At the r2SCAN meta-GGA level, trigonal Ca3V2Cu2P4 in P-3m1, No. 164 shows a N_3d(EF) of Ca in states/(eV·Ca atom) of 0.18, a N_3d(EF) of V in states/(eV·V atom) of 1.01, a N_3d(EF) of Cu in states/(eV·Cu atom) of 0.068 and a N_3p(EF) of P in states/(eV·P atom) of 0.11.

According to r2SCAN meta-GGA, hexagonal Zr3V2Ga3 in P6_3/mcm, No. 193 has a N_4d(EF) of Zr in states/(eV·Zr atom) of 0.58, a N_3d(EF) of V in states/(eV·V atom) of 0.64, a N_4s(EF) of Ga in states/(eV·Ga atom) of 0.008 and a N_4p(EF) of Ga in states/(eV·Ga atom) of 0.28.

At the r2SCAN meta-GGA level, orthorhombic Zr2Co3Si5 in Ibam, No. 72 shows a N_4d(EF) of Zr in states/(eV·Zr atom) of 0.49, a N_3d(EF) of Co in states/(eV·Co atom) of 0.36 and a N_3p(EF) of Si in states/(eV·Si atom) of 0.086.

According to r2SCAN meta-GGA, orthorhombic HfZr2O in Pnna, No. 52 has a N_5d(EF) of Hf in states/(eV·Hf atom) of 0.43, a N_4d(EF) of Zr in states/(eV·Zr atom) of 0.52 and a N_2p(EF) of O in states/(eV·O atom) of 0.028.

According to r2SCAN meta-GGA, HfRuSn in P-62m has a N_5d(EF) of Hf in states/(eV·Hf atom) of 0.24, a N_4d(EF) of Ru in states/(eV·Ru atom) of 0.42, a N_5s(EF) of Sn in states/(eV·Sn atom) of 0.009 and a N_5p(EF) of Sn in states/(eV·Sn atom) of 0.17.

At the r2SCAN meta-GGA level, hexagonal PdPtZn3Sn2 in P6_3/mmc, No. 194 shows a N_4d(EF) of Pd in states/(eV·Pd atom) of 0.12, a N_5d(EF) of Pt in states/(eV·Pt atom) of 0.14, a N_3d(EF) of Zn in states/(eV·Zn atom) of 0.006, a N_5s(EF) of Sn in states/(eV·Sn atom) of 0.059 and a N_5p(EF) of Sn in states/(eV·Sn atom) of 0.34.

According to r2SCAN meta-GGA, monoclinic LaThNi2 in P2_1/m, No. 11 has a N_5d(EF) of La in states/(eV·La atom) of 0.78, a N_4f(EF) of La in states/(eV·La atom) of 0.085, a N_6d(EF) of Th in states/(eV·Th atom) of 0.84, a N_5f(EF) of Th in states/(eV·Th atom) of 0.20 and a N_3d(EF) of Ni in states/(eV·Ni atom) of 0.27.

At the r2SCAN meta-GGA level, orthorhombic Ti4Nb4Al in Fmmm, No. 69 shows a N_3d(EF) of Ti in states/(eV·Ti atom) of 0.99, a N_4d(EF) of Nb in states/(eV·Nb atom) of 0.88 and a N_3p(EF) of Al in states/(eV·Al atom) of 0.32.

According to r2SCAN meta-GGA, tetragonal Ca2Au3Zn4Ge in P-4m2, No. 115 has a N_3d(EF) of Ca in states/(eV·Ca atom) of 0.50, a N_5d(EF) of Au in states/(eV·Au atom) of 0.063, a N_3d(EF) of Zn in states/(eV·Zn atom) of 0.007, a N_4s(EF) of Ge in states/(eV·Ge atom) of 0.041 and a N_4p(EF) of Ge in states/(eV·Ge atom) of 0.44.

At the r²SCAN+rVV10 level, Y8SiP3Te4 in R-3m shows a N_4d(EF) of Y in states/(eV·Y atom) of 0.56, a N_3p(EF) of Si in states/(eV·Si atom) of 0.10, a N_3p(EF) of P in states/(eV·P atom) of 0.058, a N_5s(EF) of Te in states/(eV·Te atom) of 0.003 and a N_5p(EF) of Te in states/(eV·Te atom) of 0.080.

According to r2SCAN meta-GGA, FeNi3P2 in Ibam has a N_3d(EF) of Fe in states/(eV·Fe atom) of 0.32, a N_3d(EF) of Ni in states/(eV·Ni atom) of 0.29 and a N_3p(EF) of P in states/(eV·P atom) of 0.098.

According to r2SCAN meta-GGA, cubic Co3NiSi8 in Pm-3m, No. 221 has a N_3d(EF) of Co in states/(eV·Co atom) of 0.37, a N_3d(EF) of Ni in states/(eV·Ni atom) of 0.15 and a N_3p(EF) of Si in states/(eV·Si atom) of 0.17.

At the r2SCAN meta-GGA level, monoclinic Zr6P2S in C2/m, No. 12 shows a N_4d(EF) of Zr in states/(eV·Zr atom) of 0.93, a N_3p(EF) of P in states/(eV·P atom) of 0.080 and a N_3p(EF) of S in states/(eV·S atom) of 0.064.

At the r2SCAN meta-GGA level, orthorhombic Ca2MnRh2 in Immm, No. 71 shows a N_3d(EF) of Ca in states/(eV·Ca atom) of 0.21, a N_3d(EF) of Mn in states/(eV·Mn atom) of 0.21 and a N_4d(EF) of Rh in states/(eV·Rh atom) of 0.36.

According to r2SCAN meta-GGA, tetragonal La2Pd3Zn4Ga in P-4m2, No. 115 has a N_5d(EF) of La in states/(eV·La atom) of 0.97, a N_4f(EF) of La in states/(eV·La atom) of 0.11, a N_4d(EF) of Pd in states/(eV·Pd atom) of 0.17, a N_3d(EF) of Zn in states/(eV·Zn atom) of 0.011, a N_4s(EF) of Ga in states/(eV·Ga atom) of 0.059 and a N_4p(EF) of Ga in states/(eV·Ga atom) of 0.67.

At the r2SCAN meta-GGA level, tetragonal Ti3Nb2Pd in P4/mmm, No. 123 shows a N_3d(EF) of Ti in states/(eV·Ti atom) of 1.00, a N_4d(EF) of Nb in states/(eV·Nb atom) of 1.09 and a N_4d(EF) of Pd in states/(eV·Pd atom) of 0.16.

At the r2SCAN meta-GGA level, rhombohedral Mn2PdCuSb2 in R3m, No. 160 shows a N_3d(EF) of Mn in states/(eV·Mn atom) of 0.094, a N_4d(EF) of Pd in states/(eV·Pd atom) of 0.097, a N_3d(EF) of Cu in states/(eV·Cu atom) of 0.042, a N_5s(EF) of Sb in states/(eV·Sb atom) of 0.018 and a N_5p(EF) of Sb in states/(eV·Sb atom) of 0.30.

At the r2SCAN meta-GGA level, rhombohedral Ni2Te3 in R-3c, No. 167 shows a N_3d(EF) of Ni in states/(eV·Ni atom) of 0.58, a N_5s(EF) of Te in states/(eV·Te atom) of 0.036 and a N_5p(EF) of Te in states/(eV·Te atom) of 0.47.

According to r2SCAN meta-GGA, Hf4WIn3 in P4/mmm has a N_5d(EF) of Hf in states/(eV·Hf atom) of 0.96, a N_5d(EF) of W in states/(eV·W atom) of 0.63, a N_5s(EF) of In in states/(eV·In atom) of 0.042 and a N_5p(EF) of In in states/(eV·In atom) of 0.25.

At the r2SCAN meta-GGA level, LaCu4Ga6 in P-6m2 shows a N_5d(EF) of La in states/(eV·La atom) of 0.44, a N_4f(EF) of La in states/(eV·La atom) of 0.20, a N_3d(EF) of Cu in states/(eV·Cu atom) of 0.093, a N_4s(EF) of Ga in states/(eV·Ga atom) of 0.11 and a N_4p(EF) of Ga in states/(eV·Ga atom) of 0.26.

According to r2SCAN meta-GGA, Sc2Rh5Sn in Pbam has a N_3d(EF) of Sc in states/(eV·Sc atom) of 0.25, a N_4d(EF) of Rh in states/(eV·Rh atom) of 0.82, a N_5s(EF) of Sn in states/(eV·Sn atom) of 0.023 and a N_5p(EF) of Sn in states/(eV·Sn atom) of 0.35.

At the r2SCAN meta-GGA level, hexagonal Y3RhIr2In3 in P-62m, No. 189 shows a N_4d(EF) of Y in states/(eV·Y atom) of 0.63, a N_4d(EF) of Rh in states/(eV·Rh atom) of 0.52, a N_5d(EF) of Ir in states/(eV·Ir atom) of 0.42, a N_5s(EF) of In in states/(eV·In atom) of 0.042 and a N_5p(EF) of In in states/(eV·In atom) of 0.55.

According to r2SCAN meta-GGA, monoclinic Cu2NiS3 in Cc, No. 9 has a N_3d(EF) of Cu in states/(eV·Cu atom) of 0.47, a N_3d(EF) of Ni in states/(eV·Ni atom) of 0.80 and a N_3p(EF) of S in states/(eV·S atom) of 0.63.

At the r2SCAN meta-GGA level, tetragonal La5Pt2As in I4/mcm, No. 140 shows a N_5d(EF) of La in states/(eV·La atom) of 0.78, a N_4f(EF) of La in states/(eV·La atom) of 0.097, a N_5d(EF) of Pt in states/(eV·Pt atom) of 0.13, a N_4s(EF) of As in states/(eV·As atom) of 0.023 and a N_4p(EF) of As in states/(eV·As atom) of 0.12.